Cs1 Sb4 Th3 in R-3m, rhombohedral, (0001)-oriented surface, alternative termination by DFT-r2SCAN => surface energy γ 0.60 J/m²
In2PSb at +0.6% strain by DFT-PBEsol => energy relative to the constituent binaries 49.7 meV atom⁻¹
Al in Ge(001) under +3% strain exposed to Br at Δμ_Br = −0.4 eV by DFT-r2SCAN => surface-clearing potential -0.877 eV, mean value of the surface stress -0.0482 N/m, distance in μ from phase coexistence 0.44 eV, energy change upon segregation ΔE_seg -0.361 eV
GaAs with 25% AlAs, doped with 10^18.55 cm⁻³ Cd, grown at 400 °C with anion share 0.39 by r2SCAN (remark: in holes, at the solubility limit) => common logarithm of the doping limit per cubic centimetre 17.48
SrUN2 in R-3m by DFT-r2SCAN => enthalpy of formation -1.41 eV/atom
GaP(110) surface with an overlayer of platinum by r2SCAN => Schottky barrier height for electrons 1.33 eV [measured: Pt on GaP: Schottky barrier for electrons 1.45 eV (298 K, chemically prepared surface, photoresponse)]
Ca6 In1 O2 Sb1 in Fm-3m, cubic, (211)-oriented surface by DFT-r2SCAN => E_vac − EF 2.50 eV
Dy2 Mo1 O8 Si1 in I-4m2, tetragonal by DFT-r2SCAN (remark: 4f moments left out) => net spin moment 0.00 Bohr magnetons per atom
As1 N1 V3 in Cmcm, orthorhombic by DFT-r2SCAN => net spin moment 0.00 Bohr magnetons per atom
In1 Ir1 La3 in Pm-3m, cubic by DFT-PBE => V/N 35.2 Å^3/atom
Mo2 N3 in C2/m, monoclinic, (023)-oriented surface by DFT-r2SCAN => E_vac − EF 4.54 eV
Au1 F6 Li1 in R-3, rhombohedral by DFT-HSE06 => computed band gap Eg 4.27 eV